Formula	System	Method	Remark	Shortest distance from the molecule's Cl to the surface's Cu [Å]	Shortest distance from the molecule's Hf to an inhibitor's O [Å]	Height of the precursor's Hf above the undisturbed layer's top heavy atom [Å]	Net Bader charge of the adsorbed molecule [e]
bare Cu(111)	HfCl4 adsorbed on a full inhibitor layer of HCOOH (bound by HCOOH → CHO2* + ½ H2; 6.7 per nm²), 1.48 nm² cell	r²SCAN+rVV10	the inhibitors move aside, over an unknown barrier	2.34	2.12	1.7	0.01